compound & space group & system & functional & remark & result \\
\hline
Lu$_{2}$Pt$_{2}$O$_{7}$ & Fd$\bar{3}$m, No. 227 & biaxial ε$_{∥}$ = -2.4%, (111) plane & r²SCAN & - & average volume per atom 11.4 Å³/atom \\
Y$_{5}$P & R$\bar{3}$m, No. 166 & - & r²SCAN & - & electronic density of states near the Fermi level (within about 0.2 eV) 1.236 states/eV per atom; arithmetic mean of the Voigt and Reuss shear moduli 20.85 GPa; VRH Young's modulus 53.87 GPa; elastic tensor component C$_{11}$ 81.84 GPa; elastic tensor component C$_{12}$ 31.97 GPa; elastic tensor component C$_{13}$ 20.42 GPa \\
In$_{4}$Ga$_{2}$Se$_{5}$S & P3m1, No. 156 & at a pressure of 8 GPa & HSE06+D3 & - & change in cell volume -16.53 % \\
BaNiPdP$_{4}$ & I$\bar{4}$m2, No. 119 & - & GGA-PBEsol & without LO-TO splitting & highest optical phonon frequency at Γ 477 1/cm \\
BaZrPb$_{2}$O$_{6}$ & P4mm, No. 99 & - & GGA-PBEsol & - & computed band gap 0.59 eV \\
Y$_{4}$FeNi$_{3}$ & I4/mmm, No. 139 & - & GGA-PBEsol & without LO-TO splitting & highest optical phonon frequency at Γ 203 1/cm \\
AgZnNbO$_{4}$ & I$\bar{4}$, No. 82 & - & RPA@r2SCAN & - & E$_{f}$ -1.78 eV per atom \\
CAtN & R3m & - & rVV10 & - & elastic tensor component C$_{33}$ 212.3 GPa; elastic tensor component C$_{44}$ 3.29 GPa; ν (Hill average) 0.260 \\
Hf$_{2}$Pd$_{3}$Si$_{4}$ & P$\bar{3}$m1, No. 164 & at the lattice parameters of Hf$_{2}$Ni$_{3}$Si$_{4}$ & WC & - & electronic density of states near the Fermi level (within about 0.2 eV) 0.331 states/eV per atom \\
C$_{16}$H$_{10}$HgN$_{4}$S$_{4}$ & C2, No. 5 & at a pressure of 2 GPa & rVV10 & - & computed direct band gap 1.968 eV \\
C$_{10}$H$_{22}$ & P$\bar{1}$, No. 2 & at a pressure of 2 GPa & HSE06+D3 & - & computed band gap 8.15 eV \\
Ge$_{3}$PbC$_{6}$ & R3m, No. 160 & - & vdW-DF2 & - & E$_{f}$ 0.88 eV per atom \\